PET-MAD-S 1.6 (machine-learned potential) predicts that Ga$_{2}$Ti$_{3}$HfSi$_{4}$ (space group Cm, monoclinic) has a highest Gamma-point phonon wavenumber of the calculated cell of 488.6 cm-1 and a Hf$_{2}$GaSi$_{2}$–Ti$_{2}$GaSi$_{2}$ mixing energy (Immm endmembers as reference) of 8.966 meV atom⁻¹.

PBEsol predicts that K5NaP2 (space group P3m1) has a highest Gamma-point phonon wavenumber of the calculated cell of 192.0 cm-1.